Computed values

We ran DFT-r2SCAN on O5 Sn1 W1 (space group Cm) and found that its formation enthalpy is -2.0 eV/atom. When FrCoF6 (space group R-3) is calculated with DFT-HSE06, the largest local spin magnetic moment μ_spin is 1.722 μB. When TiCo2Al3 (space group P4/mmm) is calculated with PET-OMat-S (machine-learned potential), the formation enthalpy is -0.5 eV/atom. We ran PET-OMAD-S (machine-learned potential) on Cd1 Cu2 Ge1 S2 Se2 (space group Fmm2) (biaxial ε_∥ = -3.6%, (001) plane) and found that its lowest zone-center optical phonon frequency (negative if imaginary) is 41.28 cm-1. We ran DFT-r2SCAN on As2 Cs2 Si1 (space group Ibam) and found that its highest phonon frequency at q = 0 for the cell used in the calculation is 404.8 cm-1. We ran DFT-r2SCAN on MgAs3P (space group Pc) and found that its electron effective mass is 0.34 m_0. When β-beryllium monoxide (+4.5% strain applied along the [100] axis) is calculated with DFT-r2SCAN (remark: without LO-TO splitting), the highest phonon wavenumber at q = 0 (without LO–TO splitting) is 985 cm-1. In the lab, unstrained BeO (bromellite, P63mc) shows a highest zone-centre phonon of 1097 cm⁻¹ (Raman). When Cd3 Se2 Te1 (space group C2) (in the unit cell of Hg3Se2Te) is calculated with LDA (VWN), the theoretical band gap is 0.0 eV.